Simulation summary

Formula  Space group  Theory  Spin magnetisation [T]  expt.
tetragonal TiVMnCo  P4mm  r2SCAN + spin-orbit coupling  0.25  -
orthorhombic CrMnFe2  Immm  r2SCAN + spin-orbit coupling  1.37  -
GdInF6  Fm-3m  r2SCAN + spin-orbit coupling  0.52  -
tetragonal Fe4Ni15Al  P4/mmm  r2SCAN + spin-orbit coupling  1.19  -
cubic HfFe4Ir  F-43m  r2SCAN + spin-orbit coupling  1.52  -
BaCo4Sb12  Im-3  r2SCAN + spin-orbit coupling  0.06  -
HfZrMnFe  F-43m  r2SCAN + spin-orbit coupling  0.65  -
rhombohedral K2EuBe2F8  R-3m  r2SCAN + spin-orbit coupling  0.48  -
tetragonal Rb2CuCl4·2H2O  P4_2/mnm  r2SCAN + spin-orbit coupling  0.05  -
cubic MgMnNiRh  F-43m  r2SCAN + spin-orbit coupling  0.98  -
orthorhombic TiV2Co  Immm  r2SCAN + spin-orbit coupling  0.13  -
cubic VMnFeCo  F-43m  r2SCAN + spin-orbit coupling  1.17  -
tetragonal KCuAsO4  I-4  r2SCAN + spin-orbit coupling  0.10  -
rhombohedral Ag3Mn3TiS8  R-3m  r2SCAN + spin-orbit coupling  0.51  -
C15 YCo2  -  r2SCAN + spin-orbit coupling  0.51  YCo2 (amorphous): saturation moment per atom = 1.07 μB (per Co atom, extrapolated to 0 K)
Rh2ZrIn  Fm-3m  r2SCAN + spin-orbit coupling  0.08  -
Zr6Co7Al16  Fm-3m  r2SCAN + spin-orbit coupling  0.19  -
cubic Fe2CrGe  F-43m  r2SCAN + spin-orbit coupling  0.46  -
cubic TiCo4Sn  F-43m  r2SCAN + spin-orbit coupling  0.89  -
tetragonal MgMnNi2  P4/mmm  r2SCAN + spin-orbit coupling  1.12  -
GdI3·9H2O  Pmmn  r2SCAN + spin-orbit coupling  0.21  -
orthorhombic V2Fe3Rh3  Pmmm  r2SCAN + spin-orbit coupling  0.69  -
monoclinic Eu2(CN2)Cl2  C2/m  r2SCAN + spin-orbit coupling  1.14  -
cubic ZrNi4Ir  F-43m  r2SCAN + spin-orbit coupling  0.26  -